| compound | system | functional | remark | segregation energy from a substitutional site in bulk NiSi (negative if bound) (most stable site) [eV] |
|---|---|---|---|---|
| P substituting for Ni at the (101) twin boundary in MnP-type NiSi | one solute atom per 1.01 nm² | r²SCAN | not checked against measurements; the solute relaxes over 1 Å off that site | -1.97 |